Calculated properties

Formula	Symmetry	System	Functional	Remark	Result
Sr2Ir2InSi	P4mm	-	vdW-DF2	-	E_f -0.5 eV/atom
Ag4S3O3	P1, #1	under 2.5 GPa	M11	doubtful	theoretical direct gap Eg,dir 5.271 eV
MgCd2ZnSO3	Pm	-	DFT (r2SCAN)	-	lowest zone-center optical phonon frequency (negative if imaginary) 63.17 cm-1
PbGe8Si3	P3m1, #156	under 4 GPa	DFT (LDA)	-	lowest zone-center optical phonon frequency (negative if imaginary) 32.33 cm-1
CsCu2RhCl6	R-3, #148	under 6 GPa	N12-SX	-	theoretical VBM–CBM gap 2.2 eV
Zr4MoPd	P4/mmm, #123	-	MACE-MPA-0 (machine-learned potential)	-	elastic constant C44 39.81 GPa; Voigt-Reuss-Hill Poisson ratio ν_VRH 0.372; longitudinal acoustic velocity (polycrystalline average) 4.733 km s⁻¹; transverse elastic wave velocity in the polycrystal 2.136 km s⁻¹; Debye temperature derived from elastic moduli 263.5 K
V6RhNi	Pm-3, #200	-	hybrid DFT (HSE06)	-	lowest zone-center optical phonon frequency (negative if imaginary) 151.5 cm-1
ScHfZr3	Cm	-	hybrid DFT (HSE06)	-	lowest zone-center optical phonon frequency (negative if imaginary) 55.50 cm-1